DFT results

crystal  space group  case  theory  remark  result  observed
zinc-blende InAs  F-43m  In vacancy  HSE06 hybrid DFT  -  transition level above valence band (+3/+1) 0.16 eV; transition level below conduction band (+3/+1) 0.27 eV; transition level above valence band (+1/0) 0.43 eV; transition level below conduction band (+1/0) 0.00 eV  -
α-BaZn2As2  -  As self-interstitial (As_i)  HSE06 hybrid DFT  further charges may be stable  transition level above valence band (+1/-1) 0.25 eV; transition level below conduction band (+1/-1) 0.53 eV  -
stannite CZTS  -  Al substituting for Sn (AlSn)  HSE06 hybrid DFT  -  transition level above valence band (0/-1) 0.07 eV; transition level below conduction band (0/-1) 1.08 eV  -
As2TeSe2  C2/m  F substituting for Se (FSe), 4i position, fractional coordinates 0.14, 0, 0.97  r2SCAN+rVV10 with HSE06 band edges  -  transition level above valence band (+1/-1) 0.85 eV; transition level below conduction band (+1/-1) 0.15 eV  -
CuCdAlTe3  Cm  vacant Te site (VTe), site at 0.83 0 0.61, multiplicity 2, Wyckoff letter a  HSE06 hybrid DFT  further charges may be stable  transition level above valence band (+2/0) 0.11 eV; transition level below conduction band (+2/0) 1.40 eV; transition level above valence band (0/-1) 1.11 eV; transition level below conduction band (0/-1) 0.40 eV; transition level above valence band (-1/-2) 1.14 eV; transition level below conduction band (-1/-2) 0.37 eV  -
wurtzite boron phosphide  -  Be substituting for B (BeB)  HSE06 hybrid DFT  -  transition level above valence band (0/-1) 0.08 eV; transition level below conduction band (0/-1) 1.63 eV  -
wurtzite gallium nitride  -  Si substituting for Ga (SiGa)  HSE06 hybrid DFT  further charges may be stable  transition level above valence band (+1/0) 3.17 eV  GaN (2H, P63mc): defect level below the conduction band = 20 meV (for Si, 300 K, donor, shallowest reported)
CdSnSbP  Cc  Cd vacancy  HSE06 hybrid DFT  further charges may be stable  transition level above valence band (0/-2) 0.28 eV; transition level below conduction band (0/-2) 0.31 eV  -
alpha-yttrium fluorosulfide  P4/nmm  vacant Y site (VY)  HSE06 hybrid DFT  -  transition level above valence band (-1/-3) 1.22 eV; transition level below conduction band (-1/-3) 1.06 eV  -
MgCdSn2As4  I-4  vacant As site (VAs)  DD-RSH-CAM  -  transition level above valence band (+1/0) 0.44 eV; transition level below conduction band (+1/0) 0.51 eV; transition level above valence band (0/-1) 0.70 eV; transition level below conduction band (0/-1) 0.25 eV  -
Al2SbAs  P-4m2  vacant Sb site (VSb)  DD-RSH-CAM  further charges may be stable  transition level above valence band (+1/-1) 0.58 eV; transition level below conduction band (+1/-1) 0.85 eV  -
ternary skutterudite Ge3Ir2S3  R-3  vacant Ge site (VGe), at (0.02, 0.18, 0.34), Wyckoff 18f  HSE06 hybrid DFT  -  transition level above valence band (0/-1) 0.24 eV; transition level below conduction band (0/-1) 1.35 eV; transition level above valence band (-1/-2) 0.59 eV; transition level below conduction band (-1/-2) 1.00 eV; transition level above valence band (-2/-3) 1.38 eV; transition level below conduction band (-2/-3) 0.21 eV  -
TlCuThSe3  Cmcm  N substituting for Se (NSe), at (0, 0.37, 0.57), Wyckoff 8f  DD-RSH-CAM  further charges may be stable  transition level above valence band (0/-1) 0.93 eV; transition level below conduction band (0/-1) 1.41 eV  -
stannite Ag2CdGeSe4  I-42m  Co on Ge's site  HSE06 hybrid DFT  -  transition level above valence band (0/-1) 0.20 eV; transition level below conduction band (0/-1) 0.67 eV; transition level above valence band (-1/-2) 0.59 eV; transition level below conduction band (-1/-2) 0.29 eV  -
O71.43Ta28.57 glass  -  interstitial Ag atom (Ag_i), avg. over sites  HSE06 hybrid DFT  this method failed its lab check; a learned potential made the glass; the carrier often lies away from the defect  transition level above valence band (+1/0) 4.52 eV; transition level below conduction band (+1/0) 0.36 eV; transition level above valence band (0/-1) 4.35 eV; transition level below conduction band (0/-1) 0.54 eV; transition level above valence band (+1/-1) 4.42 eV; transition level below conduction band (+1/-1) 0.46 eV  -
Cu2HgSnSeS3  Cm  Co on Sn's site  HSE06 hybrid DFT  further charges may be stable  transition level above valence band (-1/-2) 0.17 eV; transition level below conduction band (-1/-2) 0.45 eV  -